Calculated properties

[DFT (r2SCAN)] monoclinic SrCaN₄ (space group C2, No. 5): volume = 14.0 Å3/atom
[vdW-DF2] orthorhombic Sr₂PtP (space group Amm2, No. 38): volume = 28.4 Å3/atom